monoclinic Zr<sub>2</sub>HS<sub>3</sub>Br<sub>3</sub> [Cm, No. 8] was studied in HSE06, where its theoretical min. direct gap equals 2.05 eV.

Within HSE06, rhombohedral ReMoCsO<sub>7</sub> [R3, No. 146] is found to have a theoretical band-gap energy of 4.74 eV.

Within r2SCAN with independent particles and HSE06's gap, ZrOSe [P213] is found to have a high-frequency dielectric constant ε<sub>∞</sub> in the independent-particle approximation of 7.60, a reciprocal dispersive power of 12.7, a polarization-dependent absorption edge shift of 0.00 eV, a theoretical maximum solar cell efficiency for a film 500 nm thick of 0.6 % and an absorption coefficient at 589 nm of 0.00 per μm.

ThCo2B2 [I4/mmm] was studied in r2SCAN, where its formation energy per atom equals -0.48 eV atom⁻¹.

trigonal Be<sub>2</sub>VTiSi<sub>2</sub> [P-3m1, No. 164] was studied in r2SCAN, where its volumetric mass density equals 4.01 g cm⁻³, its ΔE vs. competing phases equals 136 meV/atom, its cohesive energy per atom equals 4.76 eV atom⁻¹ and its electronic density of states at the Fermi level N(E<sub>F</sub>) equals 0.42 per eV per atom.

GaSeCl [Pca21] was studied in HSE06+D3, where its theoretical min. direct gap equals 3.97 eV, its volumetric mass density equals 4.06 g cm⁻³ and its ΔE vs. competing phases equals 12 meV/atom. In experiments on GaSeCl (phase not stated), the density is 3.54 g/cm³.

Within a learned potential, Reuss's bound at 300 K, on a structure that the potential relaxed and DFT didn't, Nb3AsTe3 [P63/m] is found to have a MLFF Reuss bound on the bulk modulus at T = 300 K of 75.4 GPa.

Rh2O3 [Pbca] was studied in HSE06, where its theoretical min. direct gap equals 2.41 eV. Measurements on Rh2O3 (Pbca) find a band gap of 1.2 eV (III).